Computed values

PET-OMat-S (machine-learned potential) predicts that the Zn_Pt defect (5-fold site) in Sr3Pt4Ga7 (space group P-1, triclinic) (1 in 8) has an energy of substitution of 1.44 eV.
DFT (LDA) gives the (010) surface plane of AgCuAu2Sn2 (space group Cmme, orthorhombic) (13.3 Å film) a vacuum work function of 4.66 eV.
DFT (r2SCAN) gives the La_i^{×} defect in La2AgIr3Ge4 (space group C222, orthorhombic) (30-atom cell, from the pure elements) a ΔE_f of 3.93 eV.
hybrid DFT (HSE06) predicts that a (100) thin film of ordered Mn2Ga0.5Al0.5 (about 8 Å thick ({110} on the underlying tetragonal axes), with Si for the outermost Al) has a computed band gap E_g of 0.00 eV.
hybrid DFT (HSE06) predicts that a sheet of MgSn3O4 has an IP of 5.57 eV.
rev-vdW-DF2 predicts that a neutral Ru vacancy in YRu2GeP (space group I4mm) (25-atom cell, from the pure elements) (remark: doubtful: it includes the strain energy of another functional's geometry) has a ΔE_f of 1.42 eV.
DFT (r2SCAN) gives Ni substituting for Pd in Y2Pd2In (space group P4/mbm) (1 in 12) a density of states N(E) averaged over approximately E_F ± 0.4 eV of 0.553 states/eV per atom.
HISS predicts that the (010) surface plane of Sr5Si4 (space group C2/m, monoclinic) (9.6 Å film) has a vacuum work function of 3.19 eV.
DFT (LDA) predicts that the (110) surface plane of Ba5AgZn4 (space group P4/mmm, tetragonal) (5.7 Å film) (remark: doubtful: it includes the strain energy of another functional's geometry) has an E_surf of 0.71 J/m2.
DFT (PBEsol) gives the Zr_Sc defect in ScIrSn (space group P4/nmm, tetragonal) (1 in 8) (remark: doubtful: the average over energy may be far from the value at the Fermi level itself, and can even change the other way) a density of states N(E) averaged over approximately E_F ± 0.4 eV of 0.430 states/eV per atom.
HSE12 gives the (010) surface plane of Sc2TiRu3Si3 (space group Amm2, orthorhombic) (11.6 Å film) (remark: doubtful: it includes the strain energy of another functional's geometry) an E_surf of 2.47 J/m2.
sX-LDA predicts that the V_Ga^{×} defect (next to 1 In and 3 Te) in a sheet of In3Ga3STe5 (60-atom cell) has a computed largest gap near E_F of 0.637 eV, a total spin moment m_s of the cell of 1 μB and a largest local magnetic moment (spin contribution) of 0.337 μB.
DFT (LDA) gives BaCa2Mg2Sn2 (space group R-3m, rhombohedral) a density of states N(E) averaged over approximately E_F ± 0.4 eV of 0.288 states/eV per atom.
optB88-vdW gives a nanosheet of TlNbOBr4 (space group C2, monoclinic) (1 layer) a cleavage energy E_cl of 0.33 J/m2.
SevenNet-l3i5 (machine-learned potential) predicts that Hf2Zr3N4 (space group P-3m1, trigonal) (remark: doubtful: the cell is unstable against strain in DFT) has a B_0 of 218 GPa.
HISS gives the (100) surface plane of Cs2NiBr5 (space group I4mm, tetragonal) (15.0 Å film) a net magnetic moment μ of 0.12 μB per atom.